DFT results

1. wz-Al0.67Sc0.33N with a cation-site B concentration of 16.7%, (0001) growth plane, +2% biaxial strain, one quasi-random Al24Sc16B8N48 simulation cell, free of domain walls: r2SCAN+rVV10 (remark: this method missed its lab check) piezoelectric constant d33,f of a clamped film (along its normal) 17.12 pm/V
2. polar o-phase of Hf0.5Zr0.5O2 (Pca2₁), (001)-oriented film, ε = -2% (biaxial), one Hf16Zr16O64 special quasirandom structure, monodomain, x1 along the long cell axis, x3 along P referenced to fluorite: r2SCAN+rVV10 (remark: not checked against measurements) piezoelectric constant d33,f of a clamped film (along its normal) -2.13 pm/V
3. polar orthorhombic (Pca21) Hf0.5Zr0.5O2 with Ce on 6.25% of the cation sites, (111) film at +2% biaxial strain, one quasi-random Hf15Zr15Ce2O64 cell, single domain, axis 1 the long one and 3 along the polarization as counted from fluorite: r²SCAN (remark: not checked against measurements) piezoelectric constant d33,f of a clamped film (along its normal) -2.00 pm/V
4. wurtzite GaN with Gd on 16.7% of the cation sites, (0001) film at +1% biaxial strain, one quasi-random Ga40Gd8N48 cell, single domain: r2SCAN+rVV10 (remark: this method missed its lab check) piezoelectric constant d33,f of a clamped film (along its normal) 5.10 pm/V
5. polar Pca2₁ ZrO2 containing Ba on 3.12% of cation sites together with compensating O-site vacancies on 1.56% of O sites, (111)-oriented film, ε = -1% (biaxial), one Zr31BaO63 special quasirandom structure, monodomain, x1 along the long cell axis, x3 along P referenced to fluorite: r²SCAN (remark: not checked against measurements) piezoelectric constant d33,f of a clamped film (along its normal) -3.81 pm/V
6. wz-AlN with a cation-site B concentration of 4.17%, (0001) growth plane, -2% biaxial strain, one quasi-random Al46B2N48 simulation cell, free of domain walls: r²SCAN (remark: the same calculation in r2SCAN+rVV10 missed its lab check) piezoelectric constant d33,f of a clamped film (along its normal) 2.35 pm/V
7. polar Pca2₁ ZrO2 containing Ba on 6.25% of cation sites together with compensating O-site vacancies on 3.12% of O sites, (111)-oriented film, ε = -2% (biaxial), one Zr30Ba2O62 special quasirandom structure, monodomain, x1 along the long cell axis, x3 along P referenced to fluorite: r2SCAN+rVV10 (remark: not checked against measurements) piezoelectric constant d33,f of a clamped film (along its normal) -13.08 pm/V
8. polar orthorhombic (Pca21) Hf0.5Zr0.5O2 with Ca on 3.12% of the cation sites and compensating vacancies on 1.56% of the O sites, (111) film at -1% biaxial strain, one quasi-random Zr16Hf15CaO63 cell, single domain, axis 1 the long one and 3 along the polarization as counted from fluorite: LDA (remark: not checked against measurements) piezoelectric constant d33,f of a clamped film (along its normal) -2.44 pm/V
9. wz-Al0.67Sc0.33N with a cation-site Ga concentration of 16.7%, (0001) growth plane, +2% biaxial strain, one quasi-random Al24Sc16Ga8N48 simulation cell, free of domain walls: LDA (remark: the same calculation in r2SCAN+rVV10 missed its lab check) piezoelectric constant d33,f of a clamped film (along its normal) 21.93 pm/V
10. polar orthorhombic (Pca21) HfO2 with Ce on 6.25% of the cation sites, (111) film at +1% biaxial strain, one quasi-random Hf30Ce2O64 cell, single domain, axis 1 the long one and 3 along the polarization as counted from fluorite: r2SCAN+rVV10 (remark: not checked against measurements) piezoelectric constant d33,f of a clamped film (along its normal) -1.91 pm/V
11. polar Pca2₁ ZrO2 containing Sr on 3.12% of cation sites together with compensating O-site vacancies on 1.56% of O sites, (111)-oriented film, ε = -2% (biaxial), one Zr31SrO63 special quasirandom structure, monodomain, x1 along the long cell axis, x3 along P referenced to fluorite: r2SCAN+rVV10 (remark: not checked against measurements) piezoelectric constant d33,f of a clamped film (along its normal) -4.67 pm/V
12. wz-ZnO with a cation-site Mg concentration of 33.3%, (0001) growth plane, +1% biaxial strain, one quasi-random Zn32Mg16O48 simulation cell, free of domain walls: r2SCAN+rVV10 (remark: this method missed its lab check) piezoelectric constant d33,f of a clamped film (along its normal) 9.47 pm/V
13. zinc- and hafnium-codoped wurtzite AlN, with 16.7% and 16.7% of cation sites occupied, respectively, (0001) growth plane, -2% biaxial strain, one quasi-random Al32Zn8Hf8N48 simulation cell, free of domain walls: r²SCAN (remark: the same calculation in r2SCAN+rVV10 missed its lab check) piezoelectric constant d33,f of a clamped film (along its normal) 4.92 pm/V